DFT results

We ran transition-state theory on r²SCAN+rVV10 on the reaction RuCpEt(CO)2 → RuC9H10O2* (in which the surface's Si-N bond parts; RuCpEt(CO)2 = dicarbonyl(cyclopentadienyl)(ethyl)ruthenium) at a full inhibitor layer of acetylacetone (enol) (bound by Hacac + NH2* → C5H7O2* + NH3; 3.4 per nm²), less one molecule per cell, on NH₂/NH-terminated amorphous Si₃N₄ (4.3 NH₂/nm², 4.3 NH/nm²) (1.16 nm² cell, gas at 10 Pa) (remark: not checked against measurements; its edge-sharing tetrahedra may be unusually reactive; one patch of a glass that a learned potential made; the product can fall back, so it assumes a further step that takes 1 s; the slab has a lower form; with estimated vibrations) and found that its log10 of the site-normalised net rate (s⁻¹) at 150 °C, parallel reactions not considered is -25.0, its log10 of the site-normalised net rate (s⁻¹) at 250 °C, parallel reactions not considered is -23.2 and its log10 of the site-normalised net rate (s⁻¹) at 350 °C, parallel reactions not considered is -22.0.